First-principles data

Compound	Case	Method	Remark	Result
reaction MoCp(CO)2(NO)* → MoCp(CO)2* + NO* on Mo(321) precovered with 10.8 H per nm²	1.67 nm² surface supercell	harmonic transition-state theory on RPBE//rev-vdW-DF2	an adsorbed state may be short-lived; a lower path, on which other bonds change too, may exist; may be too fast, as any rise to the separated fragments isn't counted	log10 of the forward rate constant in s⁻¹ (200 °C) 4.1; log10 of the forward rate constant in s⁻¹ (300 °C) 5.7; log10 of the forward rate constant in s⁻¹ (400 °C) 6.8
reaction Ru(C2H5)Cp(CO)2* → Ru(C2H5)(CO)2* + (Cp)* on Ru(10-11)	-	harmonic transition-state theory on RPBE//rev-vdW-DF2	DFT didn't follow the whole path	log10 of the forward rate constant in s⁻¹ (200 °C) 10.4; log10 of the forward rate constant in s⁻¹ (300 °C) 10.9; log10 of the forward rate constant in s⁻¹ (400 °C) 11.2; log10 of the backward rate constant in s⁻¹ (300 °C, per site at unit coverages) -3.0; log10 of the reaction probability per collision from the gas (300 °C) -2.4
elementary step Rh(hfac)(CO)2* → Rh(hfac)(CO)* + CO* on Zn-precovered Rh(111) (15.9 Zn/nm²)	1.57 nm² cell, hfac: hexafluoroacetylacetonate	harmonic transition-state theory on RPBE//rev-vdW-DF2	the barrier may be too high, as the path starts above the reactants' lowest state; may be too fast, as any rise to the separated fragments isn't counted; the reactant is unbound in this method, so this means little	log10 of the forward rate constant in s⁻¹ (200 °C) 11.5; log10 of the forward rate constant in s⁻¹ (300 °C) 12.0; log10 of the forward rate constant in s⁻¹ (400 °C) 12.4
reaction Ir(EtCp)(chd)* → Ir(cyclo[CH2CHCHCHCHCH])(EtCp)* + H* on Ir(111) precovered with 5.6 NH per nm²	1.61 nm² cell, chd: 1,3-cyclohexadiene	harmonic transition-state theory on RPBE//rev-vdW-DF2	the layer rearranges into a lower form than its reference; counts from the reactant's rearranged layer; the search may have missed a lower arrangement of the layer; may be too fast, as any rise to the separated fragments isn't counted; the reactant is unbound in this method, so this means little	log10 of the forward rate constant in s⁻¹ (200 °C) -1.4; log10 of the forward rate constant in s⁻¹ (300 °C) 1.1; log10 of the forward rate constant in s⁻¹ (400 °C) 2.9